F in an interstitial position in Ge (net charge -1 e) was studied in GGA-PBEsol, where its distance from F to Ge (the 4 nearest Ge) equals 2.43 Å and its distance from F to Ge (the 5th to 10th nearest Ge) equals 2.88 Å.